[r2SCAN+rVV10] Au4Rb3 [No. 63]: magnetic moment = 0.00 μ_B/atom
[r2SCAN] K3H2 [No. 164]: magnetic moment = 0.00 μ_B/atom
[r2SCAN] NaCu3Re6Te3S8 [R-3c]: magnetic moment = 0.00 μ_B/atom
[r2SCAN+rVV10] Cs4Si4Te3Se7 [Cc]: magnetic moment = 0.00 μ_B/atom
[r2SCAN+rVV10] wurtzite indium(III) nitride: magnetic moment = 0.00 μ_B/atom
[r2SCAN+rVV10] gallium(II) selenide [No. 187]: magnetic moment = 0.00 μ_B/atom
[r2SCANh] PaKO3 [No. 167]: magnetic moment = 0.00 μ_B/atom
[HSE06] SrB2C8 [No. 46]: magnetic moment = 0.00 μ_B/atom
[r2SCAN+U+rVV10] NiGaAlO4 [Imma]: magnetic moment = 0.00 μ_B/atom
[r2SCAN0] Ba2HgB2O6 [No. 61]: magnetic moment = 0.00 μ_B/atom
[r2SCAN+U] Ti2Cu3Na6GeO12 [No. 7] (remark: the magnetic order is undecided): magnetic moment = 0.12 μ_B/atom
[HSE06+D3] AlAuGeTe4 [No. 82]: magnetic moment = 0.00 μ_B/atom